crystal; space group; method; result
Ag5Zn2F12; C2/m; DFT-r2SCAN; "electrons per atom (filled shells, Ag 4d) 9.6; band centre from the valence band top (filled shells, Ag 4d) -1.77 eV; electrons per atom (filled shells, Zn 3d) 10; band centre from the valence band top (filled shells, Zn 3d) -3.94 eV; electrons per atom (filled shells, F 2p) 5.7; band centre from the valence band top (filled shells, F 2p) -3.73 eV"
Sc3PtIn3Ge2; P-62m; DFT-r2SCAN; "electrons per atom (filled shells, In 5p) 2.3; band centre from the Fermi level (filled shells, In 5p) -4.24 eV; electrons per atom (filled shells, Ge 4s) 1.3; band centre from the Fermi level (filled shells, Ge 4s) -9.43 eV; electrons per atom (filled shells, Ge 4p) 3.2; band centre from the Fermi level (filled shells, Ge 4p) -3.50 eV"
BaAg2Zn2; P-1; DFT-r2SCAN; "electrons per atom (filled shells, Ba 5p) 6.0; band centre from the Fermi level (filled shells, Ba 5p) -14.12 eV; electrons per atom (filled shells, Ag 4d) 9.9; band centre from the Fermi level (filled shells, Ag 4d) -5.00 eV; electrons per atom (filled shells, Zn 3d) 10; band centre from the Fermi level (filled shells, Zn 3d) -7.56 eV"
Y3CuGeSe7; P63; DFT-r2SCAN; "electrons per atom (filled shells, Y 4d) 1.8; electrons per atom (filled shells, Cu 3d) 9.7; band centre from the valence band top (filled shells, Cu 3d) -1.76 eV; electrons per atom (filled shells, Ge 4s) 1.3; band centre from the valence band top (filled shells, Ge 4s) -9.72 eV; electrons per atom (filled shells, Ge 4p) 2.2"
NH4OCN; P4/nmm; r2SCAN+rVV10; "electrons per atom (filled shells, N 2p) 4.1; band centre from the valence band top (filled shells, N 2p) -4.54 eV"
CsY5Te8; C2/m; r2SCAN+rVV10; "electrons per atom (filled shells, Cs 5p) 6.0; band centre from the valence band top (filled shells, Cs 5p) -8.73 eV; electrons per atom (filled shells, Y 4d) 1.8; electrons per atom (filled shells, Te 5s) 1.7; band centre from the valence band top (filled shells, Te 5s) -10.31 eV; electrons per atom (filled shells, Te 5p) 4.7"
rubidium iron tetrafluoride (RbFeF4); P4/mmm; r2SCAN+U; "electrons per atom (filled shells, Rb 4p) 6.0; band centre from the valence band top (filled shells, Rb 4p) -7.90 eV; electrons per atom (filled shells, Fe 3d) 5.5; band centre from the valence band top (filled shells, Fe 3d) -5.14 eV; electrons per atom (filled shells, F 2p) 5.7; band centre from the valence band top (filled shells, F 2p) -2.28 eV"
Ba2PtRhN2; Pmmm; DFT-r2SCAN; "electrons per atom (filled shells, N 2p) 4.2; band centre from the Fermi level (filled shells, N 2p) -4.03 eV"
potassium metathiosilicate (K2SiS3); P-1; r2SCAN+rVV10; "electrons per atom (filled shells, K 3p) 6.0; band centre from the valence band top (filled shells, K 3p) -12.71 eV; electrons per atom (filled shells, Si 3p) 2.2; electrons per atom (filled shells, S 3p) 4.9; band centre from the valence band top (filled shells, S 3p) -1.68 eV"
Ni3PaO6; R3; r2SCAN+U; "electrons per atom (filled shells, O 2p) 4.9; band centre from the valence band top (filled shells, O 2p) -3.09 eV"
BaPu2O4; Fd-3m; r2SCAN+U; "electrons per atom (filled shells, O 2p) 4.9; band centre from the valence band top (filled shells, O 2p) -4.32 eV"
RbFeS2; Immm; r2SCAN+rVV10; "electrons per atom (filled shells, Rb 4p) 6.0; band centre from the valence band top (filled shells, Rb 4p) -10.74 eV; electrons per atom (filled shells, Fe 3d) 6.3; band centre from the valence band top (filled shells, Fe 3d) -3.63 eV; electrons per atom (filled shells, S 3p) 4.9; band centre from the valence band top (filled shells, S 3p) -2.57 eV"